DFT results

With vdW-DF-cx, we obtain for La4Ni3PtSn2 (Cm) (remark: doubtful: it includes the strain energy of another functional's geometry) a ΔH_mix relative to La2Ni2Sn (Cmmm) and La2Pt2Sn (Cmmm) of -4.018 meV per atom.